Simulation summary

compound; case; theory; shortest bond length Br-Rh (to the surface) [Å]; longest bond length Br-Rh (to the surface) [Å]; height above the adsorbate-free surface's top heavy atom [Å]
bare Rh(111); Br atom (bonded to 3 Rh of the surface) of adsorbed atomic Br, coverage 1.01 per nm²; r2SCAN+rVV10; 2.53; 2.54; 2.0